## a-InGaZnO4 (low density, 5.24 g/cc), O atom (neighbours Ga at 1.85 Å (which has 4 O), Ga at 1.88 Å (4 O), In at 2.23 Å (5 O); 2.75 Å from the defect) at interstitial H (charge -1; as H on metal; nearest metals In at 1.7 Å, Ga at 2.7 Å, Zn at 3.0 Å, Zn at 3.3 Å and Ga at 3.5 Å)
DFT-r2SCAN results
remark: not checked against measurements; a learned potential made the glass; usually not the lowest form at this charge; without the cell's charged background, about 0.2 eV higher per unit of positive charge; with the core hole its sign may differ
initial-state O 1s core-level binding energy shift relative to the O average in the defect-free film: 0.33 eV
initial-state chemical shift of the O 1s XPS binding energy from the same atom's defect-free value: -0.39 eV